1. MnFe₄PdNi₄ intermetallic (P4mm, #99), platinum substituting for iron (Pt_{Fe}) (site 2 of 4), 12.5% Pt doping: GGA-PBEsol DOS near EF (about ±0.4 eV) 0.934 states/eV per atom, spin polarization near EF -31.42 %, total spin magnetic moment of the cell 31.84 Bohr magnetons, largest local spin magnetic moment μ_spin 3.257 Bohr magnetons
2. thallous bromide (TlBr) (Cmcm, #63), free-standing 2D crystal, 1 monolayer: TM electron affinity (EA) 2.14 eV
3. Ta₂Co₂AlSb (tantalum cobalt aluminum antimonide) (I4̄2d, #122), (110) face, 4.1 Å thin film: r²SCAN+rVV10 (remark: doubtful: it includes the strain energy of another functional's geometry) E_surf 2.57 J/m^2
4. HfSiC₂ (P6₃mc, #186): HSE12 calculated maximum gap around the Fermi energy 1.920 eV, calculated occupied-unoccupied gap 1.920 eV
5. cadmium diarsenide (CdAs₂) (P2₁/c, #14), (001) face, 8.2 Å thin film: r²SCAN E_surf 0.47 J/m^2
6. LuPdSi (lutetium palladium silicide) (Fdd2, #43): r²SCAN DOS near EF (about ±0.4 eV) 0.522 states/eV per atom
7. Pb3Sn3SSe5 (P3m1), neutral Sn vacancy (site 2 of 3), 36-atom cell, from the pure elements: PET-OMat-S (machine-learned potential) defect formation energy 0.78 eV
8. SnSiCo₆Ge₄ (P6/mmm, #191): PET-OMat-S (machine-learned potential) Hill-averaged shear modulus GH 91.35 GPa, isotropic Young's modulus in the Voigt–Reuss–Hill (VRH) scheme 230.4 GPa, elastic modulus C11 292.0 GPa, elastic modulus C12 95.97 GPa, elastic modulus C13 96.23 GPa, elastic modulus C33 284.4 GPa
9. NaTaN₂ (sodium tantalum nitride) (I4̄2d, #122), (110) face, 11.3 Å thin film: HSE average nearest-neighbour interatomic distance 2.030 angstrom, separation of the film's two opposite outermost atomic planes 9.824 angstrom, shortest interatomic contact 1.782 angstrom
10. YAg6Al4 (P-6m2), In substituting for Ag (11-fold site), 1 in 18: HSE (remark: doubtful) DOS near EF (about ±0.4 eV) 0.233 states/eV per atom
11. Ca₂CdBi₂ intermetallic (Cmc2₁, #36), (100) face, 7.1 Å thin film: LDA (remark: doubtful: it includes the strain energy of another functional's geometry) E_surf 0.85 J/m^2
12. SrMgSn intermetallic (Pnma, #62), (100) face, 8.1 Å thin film: SCAN+rVV10 electron affinity (EA) 4.09 eV